First-principles data

Task: estimate the transition-state theory on r2SCAN+rVV10 with RPBE's prefactor result for a single Fe adatom at a close-packed step of Ni(100) (remark: this method missed its lab check on barriers).
Answer: single-path rate of terrace migration by hopping at 25 °C 2.8 s⁻¹, single-path rate of terrace migration by hopping at 100 °C 760 s⁻¹, single-path rate of terrace migration by hopping at 250 °C 450000 s⁻¹ and single-path rate of terrace migration by hopping at 400 °C 1.6e+07 s⁻¹

Q: What does r2SCAN ΔSCF on r2SCAN+rVV10 geometries give for a surface Hf atom (bonded to 6 O, and to F of the adsorbate; 3.7 Å below the adsorbate-free surface's top heavy atom) beside intact adsorbed MoF6 on a-HfO₂ (6.7 F/nm²) (surface coverage 0.84 nm⁻²) (remark: its lab check passed, but had no case like this; one small patch, and a learned potential made the glass; the surface is metastable, as it has a lower form; its calibration, in a metal, may not carry over; a bond of the surface opens; less sure for a transition metal in a compound)?
A: The binding energy E_b of the hafnium 4f7/2 level with respect to the vacuum level of the surface without adsorbates (calibrated to one measured line) is 22.18 eV.

Task: estimate the HSE06 on r2SCAN geometries result for substitutional Mn on the Si site at a perfect screw dislocation in Si (space group No. 227) (Burgers vector 1/2⟨110⟩, line along ⟨110⟩, core structure: glide set, reconstructed with a double period, one defect per 15.4 Å of line) (remark: the same calculation in r2SCAN missed its lab check).
Answer: E_b to the dislocation (q = 0, E_b > 0 attractive) 1.53 eV

Task: estimate the r2SCAN result for As-for-Ga substitution near the interface of Al₂O₃ with As-terminated In₀.₅Ga₀.₅As(001) (2.3 Å inside the In₀.₅Ga₀.₅As from interface 1, where its top As-terminated (001) surface meets Al₂O₃) (remark: one site in one model; the same calculation in HSE06 missed its lab check).
Answer: defect transition level (+1/0) above E_V of In₀.₅Ga₀.₅As 0.02 eV

Task: estimate the r2SCAN result for Au on Mg's site in rutile MgF2 (space group P42/mnm).
Answer: nearest-neighbour distance d_NN of Au (neighbour: F), charge 0 2.10 Å, off-center distance of the Au dopant, charge state 0 0.00 Å, nearest-neighbour distance d_NN of Au (neighbour: F), charge -1 2.20 Å, off-center distance of the Au dopant, charge state -1 0.04 Å, nearest-neighbour distance d_NN of Au (neighbour: F), charge -3 2.54 Å and off-center distance of the Au dopant, charge state -3 1.53 Å

Task: estimate the PBEsol result for one adsorbed Ti atom on an Zn(0001) substrate (remark: the same calculation in r2SCAN+rVV10 missed its lab check on metal adatoms; functionals disagree on its spin).
Answer: adsorption energy referenced to the isolated gas-phase atom (negative if bound) -3.277 eV

Q: What does HSE06 on r2SCAN geometries give for an O atom (bonded to 2 Ga and 1 Zn; 4.00 Å from the defect) at an O vacancy (charge 0; the missing O was bonded to 2 In, 1 Ga and 1 Zn; nearest metals Zn at 1.7 Å, Ga at 1.7 Å, In at 2.4 Å, In at 2.4 Å and Ga at 3.3 Å) in amorphous indium gallium zinc oxide with an atomic ratio of In:Ga:Zn = 4:1:1 (remark: such values missed their lab check; a learned potential made the glass)?
A: The nuclear quadrupole coupling constant C_Q of ¹⁷O is 5.33 MHz.

Q: What does ωB97M-V/C-PCM//B3LYP-D4 give for aqueous-phase Si–N bond scission by HF + H₃O⁺ in the SiCN model cluster Si(OH)₃-NHSi(CH₃)₃ (explicit solvation by 3 extra waters, 1 molar etchant in preassociated form, associative channel) (remark: this method missed its lab check)?
A: The free energy of the pre-reaction complex with respect to the isolated reactants at 25 °C is -9.9 kJ mol⁻¹, the ΔG‡(TS1) vs. separated reactants (Si–F formation, 25 °C) is 2.3 kJ mol⁻¹, the free energy of the adduct intermediate relative to the isolated reactants at 25 °C is -33.8 kJ mol⁻¹, the free energy of the second transition state (Si–N bond breaking) relative to the isolated reactants at 25 °C is -4.5 kJ mol⁻¹ and the Gibbs free energy of the product complex relative to the separated reactants at 25 °C is -104.5 kJ mol⁻¹.

Q: What does r2SCAN ΔSCF give for an O atom (neighbours In at 2.17 Å (which has 5 O), In at 2.19 Å (5 O), In at 2.26 Å (4 O), In at 2.32 Å (5 O); 2.41 Å from the defect) at an O vacancy (charge 0; the missing O was bonded to 3 In; nearest metals In at 1.6 Å, In at 1.8 Å, In at 2.3 Å, Ga at 3.6 Å and In at 3.8 Å) in amorphous In-Ga-O with In:Ga = 3:1 (remark: not checked against measurements; a learned potential made the glass)?
A: The O 1s XPS binding energy shift vs. the mean over O atoms in the defect-free film is 0.18 eV.

Task: estimate the DD-PBE0 on HSE06 geometries result for a Ti–vacancy defect pair (Ti(Zr)–Vac(O)) in monoclinic ZrO₂ (space group No. 14) (charge 0, spin 1, on the O site with 3 Zr at a mean 2.09 Å, about C1 symmetry, nucleus: O with 4 Zr at 2.13 to 2.31 Å, 6.09 Å from the atom with the most spin).
Answer: ¹⁷O A_iso -5.55 MHz, ¹⁷O dipolar hyperfine coupling T (A∥ = a_iso + 2T) -0.58 MHz, ¹⁷O nuclear quadrupole coupling e²Qq/h -0.97 MHz and spin-up minus spin-down electron count in the atom's Voronoi cell 0.008 electrons

Q: What does r2SCAN+rVV10 give for the band of the symmetric Ru-N stretch of N bonded to two C and two Ru (mixed with the motion of the slab's own bonds; one mode per cell) at the reacting site before the step NMe2* → NMe* + CH3* (earlier: NMe2 is adsorbed alone) on clean Ru(0001) (cell covering 1.0 square nanometres)?
A: The average length of the stretching bonds is 2.136 Å, the bond-projected interatomic force constant in Cartesian coordinates is 5.3 eV/Å² and the weight of the assigned motion in the band is 41 %.

Task: estimate the r2SCAN result for a Bi-on-Al substitution in corundum (aluminium oxide) (total magnetic moment 1 μB for q = -1 and 0 μB for q = -2) (remark: this method missed its lab check).
Answer: (-1/-2) thermodynamic transition level above the valence band edge 6.55 eV and (-1/-2) thermodynamic transition level below the conduction band edge 0.60 eV

Task: estimate the HSE06 result for Ta on Hf's site near the interface of monoclinic HfO2(001) on amorphous SiO2 (1.0 Å into monoclinic HfO₂ from interface 2, site bonded to 7 O) (remark: one site in one model; this method missed its lab check).
Answer: vertical trap level, charge +1 to 0, above the monoclinic HfO₂ valence band edge 5.85 eV, relaxation energy after the vertical transition from charge +1 to 0 0.99 eV, vertical trap level, charge 0 to +1, above the monoclinic HfO₂ valence band edge 3.79 eV, relaxation energy after the vertical transition from charge 0 to +1 1.08 eV and offset ΔQ of the potential energy minima in the configuration coordinate diagram, +1/0 4.6 amu^½ Å

Task: estimate the HSE06 at r2SCAN's lattice result for a N–H defect pair (N(O)–Hᵢ) in alpha-quartz GeO₂ (C1-symmetric defect with net charge 0).
Answer: H···A distance (A = nearest acceptor faced by the defect H, here O) 2.249 Å and nitrogen–hydrogen bond distance in the defect center 1.018 Å

Q: What does rev-vdW-DF2 give for the Si₃H₈* → SiH₃SiHSiH₃* + H* elementary reaction on Si-terminated MnP-type RhSi ((011) facet, axes b < a < c) with an F precoverage of 10.1 per nm² (1.58 nm² of surface per periodic cell) (remark: the layer has a lower arrangement that the search missed; the surface itself rearranges; counts from the reactant's rearranged layer; the top may be too high, as its layer is in a higher form than the reactant's; may include a further rebuilding of the surface; DFT didn't follow the whole path)?
A: The breaking Si-H bond distance at the TS is 1.62 Å, the abs(ν_imag) at the TS, rigid slab is 38 cm^-1, the Bader charge on the adsorbate in the transition state (net) is 0.39 e and the zero-point energy correction to the forward activation energy is -0.01 eV.

Q: What does r2SCAN give for an O atom (bonded to 3 Ga and 1 Zn; 3.54 Å from the defect) at interstitial H (charge -1; as a hydroxyl; nearest metals Ga at 2.4 Å, Ga at 2.5 Å, Ga at 2.6 Å, Ga at 2.6 Å and Ga at 2.9 Å) in amorphous Ga-Zn oxide (Ga:Zn = 5:1) (remark: such values missed their lab check; a learned potential made the glass; metals trap two of the electrons; includes a lasting rearrangement of the glass; the sign means little, as η is near 1)?
A: The nuclear quadrupole coupling constant C_Q of ¹⁷O is 2.57 MHz and the asymmetry η_Q of the quadrupole coupling tensor is 0.96.